Computed values

## ordered Sc0.25Al0.75N (space group No. 160), under biaxial strain of -2.25% in the (11-20) plane, other dimensions fixed
r2SCAN results
calculated energy band gap: 3.51 eV

## Al2W3O12 (space group Pbcn)
HSE06 results
calculated energy band gap: 6.12 eV